Computed values

- HfTa (R-3m): DFT (LDA) calculated Eg 0.00 eV
- rhombohedral Sc5Al2N7 (R-3m), +1.5% biaxial strain in the (0001) plane: PET-OMat-S (machine-learned potential) volume per atom 10.9 Å3/atom
- Ta3Nb3Ru2C4 (P-3m1), +2% uniaxial strain along [1-100], other dimensions held: DFT-PBE mean distance to the closest neighbouring atom 2.286 angstrom, shortest Ru–X distance (X in the first shell) 2.759 angstrom, distance from Ru to its farthest first-shell neighbor 3.174 angstrom
- rocksalt RbF: DFT-PBE incompressibility 25 GPa [measured: bulk modulus 26.65 GPa (rock salt, 295 K, isothermal, from single-crystal constants, ultrasonic pulse)]
- trigonal MgZnO2 (P3m1): DFT-PBE (remark: without LO-TO splitting) highest-frequency Γ mode without LO–TO splitting 516 cm^-1
- trigonal GaSc2N3 (P3m1): DFT-PBE volume per atom 13.6 Å3/atom
- monoclinic YGa2N3 (C2/c): mBJ calculated lowest direct bandgap 2.841 eV
- MnFePtNi5 (Immm): SevenNet-0 (machine-learned potential) incompressibility 168 GPa